Simulation summary

Pr3Pt2 (space group R-3)
functional: DFT (r2SCAN)
volume: 27.2 Å³/atom